DFT results

Calculations on rhombohedral Hf2V3Mn [R-3m] with RPA@r2SCAN yield a formation enthalpy of -0.14 eV per atom. Calculations on MgGaAsO [Pca21] with DFT-HSE06 yield a formation enthalpy of -1.33 eV per atom. Calculations on orthorhombic VP [Cmcm] with TM yield a formation enthalpy of -0.74 eV per atom. When VP (P63/mmc) is measured, the formation enthalpy is -255.2 kJ/mol (298 K, relative to red phosphorus). Calculations on cubic NiPd3Si8 [Pm-3m] with DFT-HSE06 (remark: doubtful: it includes the strain energy of another functional's geometry) yield a formation enthalpy of -0.24 eV per atom. With SevenNet-0 (machine-learned potential), we obtain for orthorhombic Si7C [Pmm2] a formation enthalpy of 0.16 eV per atom. With RPA@r2SCAN, we obtain for wurtzite BeS [P63mc] a formation enthalpy of -1.39 eV per atom. Experiment gives BeS (F-43m) a formation enthalpy of -56.1 kcal/mol (298 K). Calculations on tetragonal Sc2InGaN4 [P4mm] with DFT-PBEsol yield a formation enthalpy of -1.00 eV per atom. Calculations on orthorhombic Cs2PtI2Br2 [Pmm2] with DFT (LDA) (remark: doubtful: it includes the strain energy of another functional's geometry) yield a formation enthalpy of -1.29 eV per atom. With PET-OMat-S (machine-learned potential), we obtain for orthorhombic CoPtAl2 [Pmc2_1] a formation enthalpy of -0.61 eV per atom. With WC, we obtain for tetragonal KTaN2 [I-42d] a formation enthalpy of -1.22 eV per atom. With DFT-PBEsol, we obtain for trigonal ScGaAlN3 [P-3m1] a formation enthalpy of -1.14 eV per atom. With r2SCAN+SOC, we obtain for rhombohedral SrCu4P2 [R-3m] a formation enthalpy of -0.47 eV per atom. Calculations on rhombohedral Ga2Al3P3As2 [R3m] with r2SCAN+SOC (remark: doubtful: it includes the strain energy of another functional's geometry) yield a formation enthalpy of -0.61 eV per atom. With optB88-vdW, we obtain for orthorhombic CsAu [Cmcm] (remark: doubtful: it includes the strain energy of another functional's geometry) a formation enthalpy of -0.45 eV per atom. With DFT-r2SCAN, we obtain for cubic Sc2Zr2O7 [Fd-3m] a formation enthalpy of -3.55 eV per atom. With DFT-HSE06, we obtain for SrHfF6 [Fm-3m] (started as R-3) (remark: doubtful: it includes the strain energy of another functional's geometry) a formation enthalpy of -4.05 eV per atom.